{"formula": "cubic Li3Bi", "sg": "Fm-3m, no. 225", "case": "Sb-on-Bi substitution (Sb_Bi), sublattice concentration 1/8", "xc": "r2SCAN", "remark": "doubtful", "mean distance from the doped site to its 8 nearest neighbours [Å]": 2.864}